Computed values

According to PBEsol on r²SCAN+rVV10 geometries, a free-standing Hf₀.₅Zr₀.₅O₂ slab (parent phase: polar orthorhombic Pca21, orientation: (111), cation layers: 5) (polar axis along c, alternating Hf and Zr planes, 1 OH⁻ adsorbed on the positive surface and 1 H⁺ on the negative surface per 45 Å² cell) (remark: not checked against measurements) has a surface energy (mean of both faces, relative to the crystal and free H2O at 0 K) of 0.97 J/m2, an energy with respect to the bulk monoclinic (P21/c) phase and isolated H₂O at 0 K of 328.8 meV per cation, an energy of the parent bulk crystal relative to the bulk monoclinic (P21/c) phase of 55.2 meV per cation and an adsorption energy ΔE_ads of H₂O on the bare slab, normalized per pair of surface charges added (negative if stabilizing) of -2.180 eV.